Simulation summary

According to r²SCAN+rVV10, the reaction H(surface) + HBr(g) → Br(surface) + H2(g) on H-terminated 4H-SiC(000-1) (one H per top C) with 12.2 H per nm² replaced by Br (0.98 nm² cell) (remark: this method missed its lab check on metals; a rebuilt layer, which a real surface needn't reach; on the hexagonally stacked one of this polytype's two terraces) has a coverage-averaged reaction energy, 0 → this coverage of 1.36 eV and an average reaction energy from 9.2 per nm² to this coverage of 1.49 eV.
At the r²SCAN with HSE06 band edges level, niobium incorporated on the gallium sublattice in ordered Ga0.875Al0.125As in F-43m (an ordered alloy, on the 4a site with 4 As neighbours at a mean 2.46 Å) shows a ZPL position for electron capture by a center of charge +1 of 1.13 eV, a Franck–Condon relaxation energy on electron trapping by the +1 charge state of 0.10 eV, a ⟨ħω⟩ (e⁻ capture, initial q = +1) of 24 meV, a Huang–Rhys factor S (lower bound, electron capture, q = +1) of 4.2, a classical NMP barrier (e⁻ capture, initial charge state +1) of 2.56 eV and a PL band width W(300 K) for electron capture by the +1 state of 0.18 eV.
At the r²SCAN+rVV10 level, a gain peak (mostly the symmetric N-C stretch of CH3 bonded to N) in the infrared difference spectrum (after less before, reacting groups only, field normal to the surface, 20 cm-1 line width) of the step SiMe3(NMe2) → SiMe3* + NMe2* on bare p(2x2) Si(100) slab with buckled Si–Si dimers (1.2 nm² cell) (remark: not checked against measurements; the product may have lower forms) shows a gain in integrated IR intensity per cell, taken as that of one line of matching height of 27 km/mol.
At the optB88-vdW//rev-vdW-DF2 level, the reaction SiH2I2* → SiHI2* + H* on Si-terminated C54-TiSi2(111) precovered with 3.7 N(CH3)2 per nm² (1.36 nm² cell) (remark: not checked against measurements; it may split as it lands; the layer rearranges into a higher form than its reference, and a lower one may exist) shows a reaction energy for separately adsorbed reactants and products of -0.39 eV.